orthorhombic BaAgIn2Ge (barium silver indium germanide) (Imm2, no. 44) / GGA-PBEsol / mass density 7.178 g cm⁻³ / mean nearest-neighbour (NN) spacing 2.900 Å / unit cell dimension a 4.530 Å / length of lattice vector b 4.737 Å / c 11.80 Å / mean bond length between the Ag site and its 4 nearest neighbours 2.814 Å
rhombohedral BSiPN4 (R3, no. 146) / PET-MAD-S 1.6+D3(BJ) (machine-learned potential) (remark: without LO-TO splitting) / highest Γ-point phonon frequency 1397 cm⁻¹